Compound & Space group & Method & Remark & Total magnetic moment per atom [μ_B/atom] \\
\hline
hexagonal CsErTe$_{2}$ & P6$_{3}$/mmc & HSEsol & 4f moments left out & 0.00 \\
trigonal ordered Mg$_{0.2}$Zn$_{0.8}$Se & P3m1 & DFT-r2SCAN & - & 0.00 \\